bare Mo(110), intact adsorbed AlHMe2, coverage 0.89 per nm² by r²SCAN on r²SCAN+rVV10 geometries (remark: partly dissociated, with a bond stretched by over 18%; at best metastable, as a reacted form is lower) -> surface work function in the presence of the adsorbate 4.37 eV